Computed values

non-crystalline As2Se3, one CO2 molecule, closest guest–host pair O···Se at 3.04 Å, in one cell's bottleneck centred 1.62 Å from the nearest atom of the glass without the guest | transition-state theory on r2SCAN+rVV10 (remark: not checked against measurements; a learned potential made the glass; uncertain by an order of magnitude or more; a real film may be far more permeable) | log10 of the permeability in mol/(m s Pa) (that cell's, dilute gas, 25 °C) -21.6 | log10 of the permeability in mol/(m s Pa) (that cell's, dilute gas, 200 °C) -19.1 | log10 of the permeability in mol/(m s Pa) (that cell's, dilute gas, 400 °C) -17.7
non-crystalline HfAl2O5, one H2 molecule, closest guest–host pair H···O at 1.74 Å, in one cell's bottleneck centred 1.61 Å from the nearest atom of the glass without the guest | transition-state theory on r2SCAN+rVV10 (remark: not checked against measurements; a learned potential made the glass; bonds of the glass change; for the intact gas, which may also react with the glass; one of the path's saddles is unconfirmed, so the barrier may be too low; uncertain by an order of magnitude or more; a real film may be far more permeable) | log10 of the permeability in mol/(m s Pa) (that cell's, dilute gas, 25 °C) -54.3 | log10 of the permeability in mol/(m s Pa) (that cell's, dilute gas, 200 °C) -39.4 | log10 of the permeability in mol/(m s Pa) (that cell's, dilute gas, 400 °C) -31.8
non-crystalline GeS2, one HF molecule | transition-state theory on r2SCAN+rVV10 (remark: not checked against measurements; a learned potential made the glass; may hold only below about 10^4 Pa; uncertain by an order of magnitude or more; a real film may be far more permeable) | log10 of the permeability in mol/(m s Pa) (dilute gas, 25 °C, median over 5 cells) -13.5
non-crystalline Nb2O5, one Kr atom, at one cell's bottleneck, in a ring of 6 Nb and 6 O atoms, centred 1.84 Å from the nearest atom of the undisturbed glass, closest contact Kr to O 2.70 Å | transition-state theory on r2SCAN+rVV10 (remark: not checked against measurements; a learned potential made the glass; uncertain by an order of magnitude or more; a real film may be far more permeable) | log10 of the permeability in mol/(m s Pa) (that cell's, dilute gas, 25 °C) -56.1 | log10 of the permeability in mol/(m s Pa) (that cell's, dilute gas, 200 °C) -40.8 | log10 of the permeability in mol/(m s Pa) (that cell's, dilute gas, 400 °C) -33.0